Computed values

[r2SCAN meta-GGA] zinc-blende InAs, point defect B_As, net charge -2 e: distance from B to In (the 4 nearest In) = 2.28 Å